First-principles data

r2SCAN run on orthorhombic BCo₂GdNi₂(132) in Cmm2 finished: specific surface energy = 2.02 J/m2
r2SCAN run on cubic N₈NbSc₇(100) in Fm3̄m finished: specific surface energy = 1.42 J/m2
r2SCAN run on orthorhombic K₂Pd₃Se₄ in Fddd finished: average volume per atom = 25.8 Å3/atom
r2SCAN run on orthorhombic Ge₃PtSc₄ in Pmm2 finished: D_calc = 6.42 g cm⁻³, energy above the lowest-energy combination of other phases = 37 meV atom⁻¹, E_coh = 5.16 eV atom⁻¹, DOS at the Fermi level = 0.59 per eV per atom
r2SCAN run on rhombohedral Au₇Sn₂ in R3̄m finished: D_calc = 14.02 g cm⁻³, energy above the lowest-energy combination of other phases = 119 meV atom⁻¹, E_coh = 3.33 eV atom⁻¹, DOS at the Fermi level = 0.33 per eV per atom
r2SCAN+rVV10 run on monoclinic AsPd₂Sn in P2₁/c finished: D_calc = 9.31 g cm⁻³, energy above the lowest-energy combination of other phases = 51 meV atom⁻¹, E_coh = 4.28 eV atom⁻¹, DOS at the Fermi level = 0.40 per eV per atom
r2SCAN run on hexagonal BPt₃(0001) in P6₃22 finished: electron work function = 5.60 eV
r2SCAN+rVV10 run on triclinic CuP₂Se₆V in P1 (remark: the magnetic order is undecided) finished: highest magnetic moment on any atom = 1.92 Bohr magnetons, saturation magnetization = 0.10 T, magnetic energy difference ΔE = E_other − E_FM (lowest-energy other order) = 1 meV per magnetic atom
r2SCAN+rVV10 run on monoclinic AuNb₂Se₆ in C2/m finished: incompressibility = 39 GPa
r2SCAN+rVV10 run on cubic CsAlO₂ (cesium aluminate) in Fd3̄m finished: net magnetic moment μ = 0.00 Bohr magnetons per atom
r2SCAN+rVV10 run on Co4ZnGa11 in P2/m finished: net magnetic moment μ = 0.00 Bohr magnetons per atom
r2SCAN run on rhombohedral C₂Hf₃Zr in R3̄m, single oxygen impurity atom finished: ΔH_sol(O on C site) = -5.21 eV, ΔH_sol(O on C site) at saturation = 0.87 eV, volume change per O atom substituting for C = -3.1 Å^3
r2SCAN+rVV10 run on orthorhombic CRe₂SiY(110) in Cmcm finished: electron work function = 3.64 eV
r2SCANh run on orthorhombic CdCuO₄V in Cmcm finished: ΔE_f = -1.81 eV atom⁻¹
r2SCAN+rVV10 run on hexagonal GaN₃Sr₃ in P6₃/m finished: net magnetic moment μ = 0.00 Bohr magnetons per atom
r2SCAN run on LaRu2Si2N in I4/mmm, (105) surface finished: electron work function = 3.64 eV
r2SCAN run on orthorhombic AsHfTe in Immm finished: modulus of elasticity in shear = 64 GPa, E = 154 GPa
r2SCAN+rVV10 run on orthorhombic CdDyRbSe₃ in Cmcm (remark: 4f moments left out) finished: net magnetic moment μ = 0.00 Bohr magnetons per atom
r2SCAN+rVV10 run on Mn2NbS6 in P-31m finished: ΔE_f = -0.88 eV atom⁻¹
r2SCAN run on tetragonal As₄Ga₂MgSn(102) in I4̄2m (remark: on (102), N next to Ga, H to As) finished: dissociation barrier of adsorbed NH₃ (r2SCAN) = 1.08 eV, r²SCAN transition state energy for dissociative chemisorption of NH₃ = -0.175 eV, adsorption energy ΔE_ads of NH₃ dissociated into neighboring fragments, calculated with r2SCAN = -0.28 eV
PBEsol run on orthorhombic C₂MoU(212) in Pnma finished: specific surface energy = 2.98 J/m2
r2SCAN run on rhombohedral CrMn₃Se₆ in R3̄ finished: net magnetic moment μ = 1.50 Bohr magnetons per atom
r2SCAN run on Sc4GeTe3 in Cmmm, (201) surface (remark: on (201), next to Ge and Sc) finished: dissociation barrier of adsorbed H₂ (r2SCAN) = 0.75 eV, H₂ dissociation barrier starting from the gas-phase molecule at the r2SCAN level = 0.531 eV, adsorption energy ΔE_ads of H₂ dissociated into neighboring fragments, calculated with r2SCAN = 0.44 eV, r²SCAN transition state energy for dissociative chemisorption of H₂ = 0.53 eV
r2SCAN run on hexagonal GeHoLi in P6̄2m finished: average volume per atom = 20.0 Å3/atom